Computed values

Within PBEsol + dilute-defect thermodynamics, Al3Nb [No. 139] (TiAl3-type (D0_22), 0.2 at.% Nb-rich) (remark: the same calculation in r2SCAN missed its lab check on diffusion in compounds) is found to have a total effective activation energy (vacancy formation plus migration) for diffusion perpendicular to the c axis by Al vacancies at 300 °C of 2.44 eV, a total effective activation energy Q for diffusion perpendicular to the c axis by the Al antisite/vacancy defect pair at 300 °C, sum of formation and migration terms of 11.83 eV, a total effective activation energy Q for diffusion perpendicular to the c axis by the Nb antisite/vacancy defect pair at 300 °C, sum of formation and migration terms of 2.53 eV and an effective activation energy for Al interstitial-mediated diffusion in the basal plane at 300 °C (formation + migration) of 5.31 eV.

the dissociative attachment process e + Ni(O)H → H + NiO⁻ in the gas phase was studied in PBE0-D3(BJ)//ωB97X-D3(BJ) (remark: not checked against measurements; a ground state's spin is unsure), where its 0 K thermochemical limit for the reaction equals 0.63 eV.

adsorbed SiHOCH(CH2N(CH3)2)(CH3) on δ-Ni2Si(100) (Ni termination, lattice parameters b < a < c) was studied in RPBE//rev-vdW-DF2 (remark: the same calculation in rev-vdW-DF2 missed its lab check), where its formation energy relative to CH4(g), NH3(g), H2O(g), SiH4(g) and H2(g) equals 4.40 eV.

Within DFT-LDA, TiO2 (rutile phase, 8-f.u. supercell, 1 Ti replaced with Zr) ((110) film at -2% biaxial strain, space group Imm2, the ideal rutile cell's axes a ≤ b) (remark: not checked against measurements; for one orientation of the dopants) is found to have an a of 4.568 angstrom, a unit-cell dimension b of 4.568 angstrom, a c lattice parameter of 2.901 angstrom, a volume per formula unit of 30.26 Å3 and a maximum deviation from 90° of the angles between lattice vectors of 1.3 deg.

Within transition-state theory on optB88-vdW//r2SCAN+rVV10, the reaction Si-H* + AsH3 → Si-AsH2* + H2 on Si(110) at 1 ML H coverage (one H on every top-layer Si) (supercell area 1.25 nm², p_gas = 10 Pa) (remark: r2SCAN+rVV10 missed its lab check on sticking probabilities) is found to have an Ea(from adsorbed state, 250 °C) in the Arrhenius rate law of 1.91 eV, a lg(k/s⁻¹) for the reaction starting from the adsorbed state, 250 °C of -6.8, a log10 of the back-reaction rate constant in s⁻¹ at 250 °C of -11.4 and a log10 of the reaction probability per surface collision at 250 °C of -19.8.

Within rev-vdW-DF2, an adlayer of CHC on Al-terminated γ-TiAl(110) (1.37 nm² cell) (remark: not checked against measurements) is found to have a ΔEf per adsorbate at 0.7 nm^-2 vs. CH4(g) and H2(g), mean of 2.07 eV, a ΔEf per adsorbate at 2.9 nm^-2 vs. CH4(g) and H2(g), mean of 2.08 eV, a ΔEf per adsorbate at 4.4 nm^-2 vs. CH4(g) and H2(g), mean of 2.27 eV, a ΔEf per adsorbate at 5.8 nm^-2 vs. CH4(g) and H2(g), mean of 2.44 eV and a ΔEf per adsorbate at 7.3 nm^-2 vs. CH4(g) and H2(g), mean of 2.68 eV.

Within DD-PBE0, H_i in a-In-Ga-Zn-O (In:Ga:Zn = 1:1:4) (average over samples, Fermi energy at the conduction band bottom, with respect to ½H2) (remark: a learned potential made the glass; the activation energy is too high, to judge by measurements) is found to have an E_f + Em (lowest formation energy, long-range migration barrier), q = +1 of 0.68 eV.

the elementary step HfCl4* → HfCl3* + Cl* on the Si-terminated (210) surface of HfSi (cell with b < c < a) was studied in RPBE//rev-vdW-DF2, where its activation energy from the adsorbed reactant equals 0.44 eV and its transition-state energy referenced to the vapour-phase reactant equals -0.65 eV.

gaseous nPrCOOH (name: butyric acid) was studied in ωB97M-V without VV10//ωB97X-D3(BJ), where its permanent electric dipole moment equals 1.54 D and its average static electronic dipole polarizability equals 8.67 Å3.

Within r2SCAN on r2SCAN+rVV10 geometries, a surface Zr atom (bonded to 6 O; 1.1 Å below the surface's top heavy atom; one of 4 alike) of bare monoclinic ZrO2(001) (remark: the surface is metastable, as it has a lower form) is found to have a Bader charge on Zr in the ground state of 2.60 e and a final-state partial charge on Zr from Bader analysis, including the charge of the core hole of 2.65 e.

Within r2SCAN ΔSCF on r2SCAN+rVV10 geometries, a surface Al atom (bonded to 5 O, and to O of the adsorbate; 1.9 Å below the adsorbate-free surface's top heavy atom) beside intact adsorbed MeSO3H on amorphous Al2O3 with 7.2 OH per nm² (coverage 0.90 per nm²) (remark: its lab check passed, but had no case like this; one small patch, and a learned potential made the glass; the surface is metastable, as it has a lower form; at best metastable, as a reacted form is lower) is found to have a XPS chemical shift of Al 2p3/2 from the substrate component of 0.91 eV, an Al 2p3/2 XPS shift due to initial-state effects, measured from the substrate's own peak of 0.80 eV and a final-state contribution to the Al 2p3/2 core-level shift relative to the substrate peak of 0.11 eV.

Within transition-state theory on HSE06-D3(BJ)//r2SCAN+rVV10, the reaction N-H* + MoO2Cl2 → N-MoO2Cl* + HCl at a full inhibitor layer of hexafluoroacetylacetone (enol) (bound by Hhfac + NH2* → C5HO2F6* + NH3; 1.7 per nm²), less one molecule per cell, on a-Si3N4 surface bearing 4.3 NH2 groups and 4.3 NH groups per nm² (supercell area 1.16 nm², p_gas = 10 Pa) (remark: not checked against measurements; from a constrained structure, not a true saddle; its edge-sharing tetrahedra may be unusually reactive; one patch of a glass that a learned potential made; the slab has a lower form; with estimated vibrations) is found to have an Ea(from adsorbed state, 400 °C) in the Arrhenius rate law of 1.03 eV, a lg(k/s⁻¹) for the reaction starting from the adsorbed state, 400 °C of 5.5 and a log10 of the reaction probability per surface collision at 400 °C of -2.6.